Computed values

[LDA] MgTi2Sn in P4/mmm, Pb substituting for Mg, 1 in 8: D(E) averaged from about 0.4 eV below to about 0.4 eV above EF = 1.025 states/eV per atom
[HSE] Pd₂Ti in I4/mmm, tetragonal, cadmium-on-palladium substitution, 1 out of 18 (remark: doubtful: it includes the strain energy of another functional's geometry): substitution energy = 0.48 eV